DFT results

TiPdSi (Pnma), (001) surface, 11.0 Å film
functional: HSE06
work function: 4.0 eV

SrBi₂O₄ (C2/m), point defect Mg_Bi (site 2 of 2), 1 out of 8
functional: MGGAC
net spin moment of the cell: 1 μB
largest spin moment on one atom: 0.716 μB

Ga₇P₂As₄Sb (Cm), point defect P_Ga[0] (site 7 of 7), 42-atom simulation cell, with respect to the elemental phases
functional: MACE-MPA-0 (machine-learned potential)
formation energy: 2.2 eV

SrMg₅In₂ (Immm)
functional: BEEF-vdW
density of states within about 0.4 eV of the Fermi level: 0.408 states/eV per atom

BaZnSn₂ (C2/c), point defect Au_Zn, 1 out of 8
functional: r2SCAN
lattice constant a: 5.010 Å
lattice constant b: 19.49 Å
lattice constant c: 4.776 Å
mean distance from the doped site to its 5 nearest neighbours: 2.800 Å
change in volume per atom: 0.054 %

Sn2PtS6 (C2/m), sheet, 2 layers
functional: r2SCAN+D3(BJ)
mean distance to the nearest neighbour: 2.464 Å
height between the outermost atoms: 8.775 Å
mean spacing of the layers: 5.785 Å

W₂Pt₃Pd (Pmm2), (110) facet, 9.0 Å thick
functional: r2SCAN+rVV10
work function: 5.4 eV

Cs₃TaO₄ (I4̄2m), (100) facet, 15.3 Å thick
functional: r2SCAN+D3(BJ)-ATM
surface energy: 0.3 J/m²

MgY₆Ru₅ (C2/m), point defect Fe_Ru (site 3 of 3), 1 out of 10
functional: PBEsol
density of states within about 0.4 eV of the Fermi level: 0.727 states/eV per atom
spin polarisation near the Fermi level: -22.13 %
net spin moment of the cell: 1.802 μB
largest spin moment on one atom: 2.044 μB

HfZnAl₂ (P4/mmm), point defect In_Zn, 1 out of 8
functional: LDA
density of states within about 0.4 eV of the Fermi level: 0.271 states/eV per atom

TiIr4Zn2Ga (P4/mmm), Nb substituting for Ti, 1 in 4
functional: PBEsol
substitution energy: 0.9 eV

InAl4BAs6 (P3m1), Ge substituting for As (site 4 of 6), 1 in 24
functional: SOGGA
remark: doubtful: the moment doesn't fit the electron count, so bands are partly filled on this k-mesh
net spin moment of the cell: 0.744 μB
largest spin moment on one atom: 0.049 μB

BaAu₂SiSe₄ (I222), (001) facet, 12.4 Å thick
functional: r2SCAN+rVV10
electron affinity: 3.8 eV

Al₂SiSe (I4̄2d)
functional: MS-PBEl
mean electron effective mass: 0.37 electron masses

Y3Rh2AuZn3 (P31m), neutral Zn vacancy, 27-atom cell
functional: LDA
density of states within about 0.4 eV of the Fermi level: 0.587 states/eV per atom

Rb2MgZn2Se4 (C2/m), (010) surface, 8.0 Å film
functional: HSE06
calculated smallest direct gap: 2.322 eV